1. In4N2AsSb (P-4m2, no. 115), +1.5% strain along the [100] axis, no transverse cell relaxation: PBEsol density of states within about 0.2 eV of the Fermi level 0.263 states/eV per atom, energy relative to the unstrained cell 1.667 meV/atom, uniaxial stress, positive in tension 1.657 GPa
2. Ru2Hf2C3 (C2/m, no. 12), uniaxial strain ε = +0.75% along [001]: r2SCAN lattice constant a 10.61 Å, lattice constant b 3.223 Å, lattice constant c 5.380 Å, density 11.33 g/cm³, mean distance to the nearest neighbour 2.115 Å, shortest distance from Hf to its first shell of neighbours 2.263 Å
3. ScHfBi (I4/mmm, no. 139): PET-OMAD-S (machine-learned potential) (remark: without LO-TO splitting) highest zone-center phonon 208 cm-1
4. Fe2AlSi (P4/mmm, no. 123): PBEsol elastic Debye temperature 689.3 K
5. Ba2PbS3 (P-3m1, no. 164): r2SCAN elastic constant C33 72.56 GPa, elastic constant C44 36.64 GPa, Poisson's ratio (Hill average) 0.272, longitudinal speed of sound in a polycrystal 4.023 km/s, transverse speed of sound in a polycrystal 2.253 km/s, elastic Debye temperature 237.9 K
6. La12NiAuIn4 (P-62m, no. 189): optPBE-vdW volume 31.9 Å³/atom
7. W3Ag2Ni (P4/mmm, no. 123), keeping the W3Ir2Ni lattice: LDA density of states within about 0.2 eV of the Fermi level 0.909 states/eV per atom
8. Cu2NiSiSe4 (Pmn21, no. 31): MACE-MPA-0 (machine-learned potential) bulk modulus 65 GPa
9. Cd5ZnS3Se3 (P3m1, no. 156): r2SCAN electron effective mass 0.13 m_e
10. BaNiPb2 (Cmcm, no. 63): HSE06 volume 28.1 Å³/atom
11. PbZnO2 (P4mm), on the lattice of SnZnO2: rev-vdW-DF2 theoretical band gap 0.20 eV
12. PbSnS3 (Cmcm, no. 63): HSE06 electron effective mass 0.54 m_e